NbWTe4 (space group Cm, No. 8), sheet, 2L / DFT (LDA) / density of states within about 0.2 eV of the Fermi energy 0.556 states/eV per atom
bcc iron / DFT (PBEsol) / density of states within about 0.2 eV of the Fermi energy 0.978 states/eV per atom / average Fermi velocity 3.921 10⁵ m/s / electron spin polarization in an energy window around E_F 44.97 % / largest single-site spin moment (m_max) 2.206 μB [experimental value: ordered moment = 2.2 μB (for Fe, polarized neutron diffraction)]
TiTaAl2 (space group Pmmm, No. 47), (110)-oriented surface, 6.9 Å slab / DFT (PBEsol) / density of states within about 0.2 eV of the Fermi energy 1.053 states/eV per atom
Ti2HgSn (space group Pmmm, No. 47), (110)-oriented surface, 7.3 Å slab / DFT (PBEsol) / density of states within about 0.2 eV of the Fermi energy 1.321 states/eV per atom
CoNiB2 (space group P21/m, No. 11), (100)-oriented surface, 3.7 Å slab / DFT (PBE) / density of states within about 0.2 eV of the Fermi energy 0.874 states/eV per atom
TaW3S8 (space group Cm, No. 8), sheet, 1 monolayer / PBE+D3(BJ) / density of states within about 0.2 eV of the Fermi energy 0.300 states/eV per atom
CrB-type YGe (space group Cmcm, No. 63), (010)-oriented surface, 16.1 Å slab / DFT (PBE) / density of states within about 0.2 eV of the Fermi energy 0.573 states/eV per atom
TaWN2 (space group P-6m2, No. 187) / DFT (PBEsol) / density of states within about 0.2 eV of the Fermi energy 0.397 states/eV per atom / average Fermi velocity 5.843 10⁵ m/s